First-principles data

When a C atom (bonded to 3 H and C; one of 3 alike) of intact adsorbed tBuNH2 on hydroxylated (-111) face of monoclinic-phase HfO2 bearing 2.3 terminal and 2.3 bridging OH groups per square nanometer (coverage 0.76 per nm²) is calculated with r²SCAN+rVV10, the bond length C-H is 1.09 Å, the bond length C-C is 1.53 Å and the height above the adsorbate-free surface's top heavy atom is 2.9 Å.